{"compound": "MoBr4 adsorbed on Mo(110) with an Zn precoverage of 14.3 nm⁻²", "system": "simulation cell of 1.12 nm² in the surface plane", "method": "rev-vdW-DF2", "shortest Mo–Zn bond length between adsorbate and surface [angstrom]": 2.56, "shortest Br–Zn bond length between adsorbate and surface [angstrom]": 2.58, "adsorbate Mo–Br bond length [angstrom]": 2.59}